Calculations on Sc on Si's site at the Si core of the basal 90° Shockley partial in SiC (P63mc) (4H polytype, Burgers vector 1/3⟨1-100⟩, line along ⟨11-20⟩, glide plane (0001), core structure: glide set, with the double-period reconstruction, one defect per 12.3 Å of line) with dielectric-dependent r²SCAN hybrid on r²SCAN geometries (remark: the same calculation in r2SCAN missed its lab check in Si) yield a binding energy to the dislocation (positive if they attract, charge -1) of 1.53 eV.